[DFT (r2SCAN)] LiAlSi4O10 (P2): net magnetic moment μ = 0.00 μB/atom
[DFT (r2SCAN)] BaCaCu3O5 (Cmmm): average volume per atom = 13.3 Å3/atom
[DFT (r2SCAN)] TlNiMn2O6 (Immm): net magnetic moment μ = 0.60 μB/atom
[r2SCAN+U] Li2NiSiO4 (Fmm2): highest magnetic moment on any atom = 1.66 μ_B, saturation magnetization = 0.00 T, energy advantage of parallel spin alignment over the best alternative arrangement = -2 meV per magnetic atom